| crystal | symmetry | method | calculated minimum direct energy gap [eV] | calculated energy gap including spin-orbit interaction [eV] |
|---|---|---|---|---|
| SrIr2P2 | P3221 | HSE06 | 0.64 | 0.53 |